First-principles data

PBEsol predicts that the InAlB$_2$Sb$_4$(010) surface (Cm) (8.1 Å thick layer) has a specific surface energy of 0.4 J m⁻².
PBEsol predicts that ThCr2Si2-type BaPd2As2 (I4/mmm) has a DOS within ~0.2 eV of E$_F$ of 0.438 states/eV per atom.
PBE predicts that NiO (Fm-3m) (remark: not the ground state; doubtful) has a net magnetic moment μ of 0.9 μB per atom.
LDA (VWN) gives the (110) surface of B2 ScRu (Pm-3m) (6.7 Å film) (remark: doubtful: it includes the strain energy of another functional's geometry) a specific surface energy of 2.3 J m⁻².